Task: estimate the HSE06 on r2SCAN geometries result for Ga on In's site at the In core of the 90° Shockley partial in InP (F-43m) (Burgers vector 1/6⟨112⟩, line along ⟨110⟩, glide plane (111), core structure: glide set, with the double-period reconstruction, one defect per 16.7 Å of line) (remark: the same calculation in r2SCAN missed its lab check in Si).
Answer: dislocation binding energy for a Fermi level 0.82 eV above the valence band maximum, positive if attractive 0.21 eV and dislocation binding energy for a Fermi level 1.35 eV above the valence band maximum, positive if attractive 0.17 eV